* atomic H adsorbed on Ir(211) precovered with 1.6 (MeCp) per nm², 1.82 nm² cell: r²SCAN+rVV10//rev-vdW-DF2 (remark: the same calculation in rev-vdW-DF2 missed its lab check on clean surfaces) formation energy relative to H2(g) -0.91 eV
* cyclo-CH(SiCl)CHCHCHCH/Ti5Si3(0001) (Si/Ti termination): optB88-vdW//rev-vdW-DF2 (remark: the same calculation in rev-vdW-DF2 missed its lab check; the program warned about an electronic state; some starts fell apart, so it may be short-lived) formation energy with HCl(g), SiH4(g), CH4(g) and H2(g) as reference species 3.09 eV